B3LYP predicts that a neutral O vacancy (Vac_O) (5-fold site) in V2MnBaK2O8 in #164 (periodic cell with 28 atoms) has a theoretical maximum gap around the Fermi energy of 2.529 eV, a theoretical E_LUMO − E_HOMO of 2.529 eV, a total magnetization of the cell of 10 μB and a largest local magnetic moment (spin contribution) of 4.383 μB.